| Formula | Space group | Case | Functional | Remark | Result | lab value |
|---|---|---|---|---|---|---|
| NiAs-type MnSb | P63/mmc, no. 194 | (11-23) surface | DFT-r2SCAN | - | surface energy 0.79 J/m2 | - |
| tetragonal La4CaN4 | I4/m, no. 87 | (001) surface | DFT-PBEsol | - | work function 2.22 eV | - |
| VFeSb | F-43m | neutral V vacancy, V-rich | DFT-r2SCAN | - | formation energy 1.74 eV | - |
| C49 TiSi2 | Cmcm, no. 63 | - | DFT-r2SCAN | - | shear modulus 115 GPa; Young's modulus 270 GPa | TiSi2 (C49, Cmcm): Young's modulus = 142 GPa (film, wafer curvature); TiSi2 (Fddd): shear modulus = 115 GPa |
| rhombohedral DyRbO2 | R-3m, no. 166 | - | DFT-HSE06 | 4f levels left out | calculated least direct gap 5.25 eV | - |
| tetragonal GaAu3Pd4 | I4/mmm, no. 139 | (101) surface | DFT-r2SCAN | - | surface energy 1.42 J/m2 | - |
| trigonal SnCo3Ti2 | P-3m1, no. 164 | (11-20) surface | DFT-r2SCAN | - | work function 4.40 eV | - |
| chalcopyrite CdSiAs2 | I-42d, no. 122 | - | DD-RSH-CAM with spin-orbit coupling | - | calculated excess of the least direct gap over the band gap by DD-RSH-CAM 0.00 eV | - |
| SrNb8O14 | Pbam | - | HSE06 with spin-orbit coupling | - | excess of the least direct gap over the band gap by HSE06 with spin-orbit coupling 0.00 eV; narrowing of HSE06's band gap by spin-orbit coupling 0.00 eV | - |
| rock-salt PbSe | Fm-3m | - | a search for surface states (r²SCAN+rVV10) | - | calculated reach of empty surface states into the gap 0.00 eV; calculated reach of filled surface states into the gap 0.00 eV; calculated part of the gap that surface states fill 0.00 eV | - |
| orthorhombic NbSi | Cmcm, no. 63 | (111) surface | RPBE | - | adsorption energy of whole NH3 in RPBE -0.49 eV | - |
| TiW2Re | Immm | - | DFT-PBEsol | - | volume 15.2 Å³/atom | - |